Computed values

A surface Ti atom (bonded to 5 O, and to Cl of the adsorbate; 0.8 Å below the adsorbate-free surface's top heavy atom; one of 3 alike) beside intact adsorbed HfCl4 on bare anatase TiO2(101) (coverage 0.86 per nm²) was studied in PBEsol ΔSCF on r2SCAN+rVV10 geometries (remark: its lab check passed, but had no case like this; less sure, as electrons probably drifted into a level that the hole pulls down; less sure for a transition metal in a compound), where its ΔE_B(Ti 2p3/2) relative to the substrate line equals -0.03 eV.
Within r2SCAN ΔSCF on r2SCAN+rVV10 geometries, a surface Ti atom (bonded to 5 N, and to Si of the adsorbate; 0.1 Å below the adsorbate-free surface's top heavy atom) beside reacted SiI4 (split into I3Si (on Ti) and I (on Ti)) on clean (100) surface of TiN (adsorption density 0.86 nm⁻²) (remark: its lab check passed, but had no case like this; other products may be lower) is found to have a ΔE_B(Ti 2p3/2) relative to the substrate line of 0.01 eV, an initial-state contribution to the substrate-referenced titanium 2p3/2 binding-energy shift of -0.01 eV and a final-state component of the Ti 2p3/2 CLS (referenced to the substrate line) of 0.02 eV.